First-principles data

When SrMg2N2 in P-3m1 is calculated with HSE06, the electronic permittivity is 5.11, the refractive index is 2.26, the birefringence is 0.079, the reflectance below the gap is 0.150 and the electronic polarisability is 9.89 Å³ per formula unit.
When BaLa2S4 in I-42d is calculated with r2SCAN and r2SCAN+rVV10, the electronic permittivity is 6.58, the ionic permittivity is 13.3, the refractive index is 2.56, the birefringence is 0.025, the reflectance below the gap is 0.193 and the electronic polarisability is 27.5 Å³ per formula unit.
When GaRhO3 in R-3 is calculated with HSE06, the electronic permittivity is 5.54, the refractive index is 2.35, the birefringence is 0.022, the reflectance below the gap is 0.163 and the electronic polarisability is 7.32 Å³ per formula unit.
We ran r2SCAN+U+rVV10 and HSE06 on Rb3Ti2Cl9 in Cmc2_1 (remark: has imaginary modes) and found that its electronic permittivity is 2.97, its ionic permittivity is 4.37, its refractive index is 1.72, its birefringence is 0.067, its reflectance below the gap is 0.070 and its electronic polarisability is 35.6 Å³ per formula unit.
We ran HSE06 on BaAg2SiTe3S in Cm and found that its electronic permittivity is 7.05, its refractive index is 2.66, its birefringence is 0.262, its reflectance below the gap is 0.205 and its electronic polarisability is 37.6 Å³ per formula unit.
We ran r²SCAN on ZnGe(SO4)3 in R3c and found that its electronic permittivity is 2.67, its ionic permittivity is 4.27, its refractive index is 1.63, its birefringence is 0.013, its reflectance below the gap is 0.058 and its electronic polarisability is 18.1 Å³ per formula unit.
We ran HSE06 on Ag3InF6 in R-3c and found that its electronic permittivity is 2.53, its refractive index is 1.59, its birefringence is 0.015, its reflectance below the gap is 0.052 and its electronic polarisability is 12.7 Å³ per formula unit.
When CaAg2CoF6 in P2_1/c is calculated with HSE06, the electronic permittivity is 2.52, the refractive index is 1.59, the birefringence is 0.009, the reflectance below the gap is 0.052 and the electronic polarisability is 11.1 Å³ per formula unit.
We ran r2SCAN and r2SCAN+rVV10 on P-gold(I) bromide and found that its electronic permittivity is 5.82, its ionic permittivity is 0.95, its refractive index is 2.41, its birefringence is 0.348, its reflectance below the gap is 0.171 and its electronic polarisability is 8.01 Å³ per formula unit.
When chalcopyrite cadmium tin phosphide in I-42d is calculated with r2SCAN and r2SCAN+rVV10, the electronic permittivity is 10.6, the ionic permittivity is 2.68, the refractive index is 3.26, the birefringence is 0.045, the reflectance below the gap is 0.281 and the electronic polarisability is 18.4 Å³ per formula unit. Experimentally, it has an electronic permittivity of 10 (chalcopyrite) and a refractive index of 3.1 (chalcopyrite, at 1600 nm).
We ran HSE06 on Ca2VWO6 in P2_1/c and found that its electronic permittivity is 6.98, its refractive index is 2.64, its birefringence is 0.078, its reflectance below the gap is 0.203 and its electronic polarisability is 18.5 Å³ per formula unit.
We ran HSE06 on FeVF6 in R-3 and found that its electronic permittivity is 2.68, its refractive index is 1.64, its birefringence is 0.024, its reflectance below the gap is 0.058 and its electronic polarisability is 8.57 Å³ per formula unit.
When hexagonal yttrium hydroxide in P6_3/m is calculated with HSE06, the electronic permittivity is 3.00, the refractive index is 1.73, the birefringence is 0.049, the reflectance below the gap is 0.072 and the electronic polarisability is 5.76 Å³ per formula unit.
When Ba2TbNbO6 in I4/m is calculated with HSE06, the electronic permittivity is 4.23, the refractive index is 2.06, the birefringence is 0.013, the reflectance below the gap is 0.119 and the electronic polarisability is 18.8 Å³ per formula unit.
When SrUO4 in R-3m is calculated with HSE06, the electronic permittivity is 4.88, the refractive index is 2.21, the birefringence is 0.208, the reflectance below the gap is 0.142 and the electronic polarisability is 11.1 Å³ per formula unit.
We ran r2SCAN and r2SCAN+rVV10 on Ba2Ca3Sb4 in P21/c and found that its electronic permittivity is 11.2, its ionic permittivity is 8.32, its refractive index is 3.35, its birefringence is 0.363, its reflectance below the gap is 0.292 and its electronic polarisability is 56.1 Å³ per formula unit.